DFT results

DFT-r2SCAN predicts that BaMgPO₄F (C2/c) has a lowest ω_opt(Γ) (< 0 if imaginary) of 34.09 cm^-1, an average ε∞ of 2.698 and a long-wavelength index of refraction (isotropic average) of 1.643.
DFT-r2SCAN predicts that Ta2WMo (P4/mmm) has a DOS within ~0.2 eV of EF of 0.717 states/eV per atom, an average band velocity magnitude at EF of 6.450 10⁵ m/s, a ħω_p (directional average) of 7.781 eV, a ħω_p,ab of 7.818 eV, a ħω_p,c of 7.707 eV and a direction-averaged resistivity scaling figure of merit (ρ0λ) of 6.735 10⁻¹⁶ Ω m².
LC-ωPBE gives Ra₃Sr₃Se₂O₄ (P1̄) (at the lattice parameters of Ra₃Sr₃S₂O₄) a theoretical minimum direct band gap of 7.871 eV.
DFT-PBEsol predicts that Zr2VC3 (I4/mmm) has a theoretical E_gap of 0.00 eV.
MACE-MPA-0 (machine-learned potential) gives Pt₃Pd₃Ge₂Si (Amm2) (remark: without LO-TO splitting) a highest phonon wavenumber at q = 0 (without LO–TO splitting) of 331 cm^-1.
SevenNet-l3i5 (machine-learned potential) predicts that Mg₆GaSn (P4/mmm) (remark: without LO-TO splitting) has a highest phonon wavenumber at q = 0 (without LO–TO splitting) of 221 cm^-1.
r²SCAN+rVV10 gives Pb₃Ta₂O₈ (R3̄m) a volume of 15.9 Å³ per atom.
PBEsol+DMFT predicts that WMoO₄ (Cmmm) (uniaxially strained by -2.25% along [001]) has a largest paramagnetic-state d-shell local moment at long times of 0.163 μ_B, an instantaneous d-shell moment (maximum over sites) of 1.662 μ_B and a quasiparticle mass enhancement factor m*/mb of 1.142.
DFT (LDA) gives Ti₄RuAlN₂ (P6̄m2) (remark: doubtful: it includes the strain energy of another functional's geometry) an enthalpy of formation of -1.35 eV/atom.
HSE06+BSE predicts that HfTi2GeO8 (Immm) has a binding energy Eb of the lowest-energy direct exciton of 0.397 eV and a n(589 nm) with excitonic effects of 2.363.
DFT-r2SCAN gives Cd₃SSeTe (Imm2) (at the lattice parameters of Hg₃SSeTe) an avg. NN distance rNN of 2.663 Å and an average Cd-site bond length (4 nearest neighbors) of 2.701 Å.
DFT (LDA) predicts that BaPtZnIn (R3m) (+1.5% uniaxial strain along [0001]) has a DOS within ~0.2 eV of EF of 0.486 states/eV per atom, an average band velocity magnitude at EF of 4.846 10⁵ m/s, an E(ε) − E(0) of 0.714 meV per atom and an applied uniaxial stress (σ > 0 for tension) of 0.783 GPa.
DFT-HSE06 predicts that Ge3Si (P3m1) has a theoretical E_gap of 0.72 eV.
DFT-PBEsol gives Sc₆CuAuIn₄ (I4/mmm) ((001) in-plane biaxial strain of +3%) a DOS within ~0.4 eV of EF of 0.799 states/eV per atom, an E(ε) − E(0) of 6.156 meV per atom and an average in-plane stress (tensile positive) of 1.456 GPa.
r²SCAN+D3(BJ) predicts that Sb₄Se₄BrCl₃ (P3m1) (uniaxially strained by -2.4% along [11̄00]) has a mean ε_trans of 0.944 %.
PET-OMat-S (machine-learned potential) gives BaCd₂ (P6/mmm) (remark: doubtful: it relaxed to a cell whose proportions differ from the given one's by over 8%; without LO-TO splitting) a highest phonon wavenumber at q = 0 (without LO–TO splitting) of 108 cm^-1.
GW (G0W0 from r²SCAN) predicts that InGa₂AlSb₄ (P4̄2m) (biaxially strained by +2% in the (001) plane, cell otherwise fixed) has a theoretical E_gap of 0.51 eV.
DFT-r2SCAN gives Mg₂YSi₂ (I4/mmm) a DOS within ~0.2 eV of EF of 0.401 states/eV per atom, a ħω_p (directional average) of 4.989 eV, a ħω_p,ab of 4.315 eV, a ħω_p,c of 6.117 eV, a direction-averaged resistivity scaling figure of merit (ρ0λ) of 14.62 10⁻¹⁶ Ω m² and a ρλ figure of merit for basal-plane transport of 18.85 10⁻¹⁶ Ω m².
r²SCAN+D4 gives Ba₂ZnH₆ (P3̄m1) ((0001) in-plane biaxial strain of +2.4%) a static dielectric constant of 16.6.
DFT-PBEsol predicts that SnGeO₄ (I4̄m2) ((001) in-plane biaxial strain of -1%) has an E(ε) − E(0) of 2.022 meV per atom and an average in-plane stress (tensile positive) of -2.433 GPa.
DFT-PBEsol gives Ruddlesden–Popper Cs₂PbCl₂I₂ (remark: doubtful: two programs disagree under PBEsol) a static dielectric constant of 11.2.
WC predicts that La2Y3Ta2O12 (C2/m) (remark: doubtful: it includes the strain energy of another functional's geometry) has an enthalpy of formation of -3.45 eV/atom.
rVV10 predicts that As₅P₃ (P3m1) (+3% strain along [112̄0], no Poisson relaxation) (remark: without LO-TO splitting) has a highest phonon wavenumber at q = 0 (without LO–TO splitting) of 366 cm^-1.
DFT-HSE06 gives ScAuTe₂ (R3̄m) a theoretical minimum direct band gap of 1.635 eV.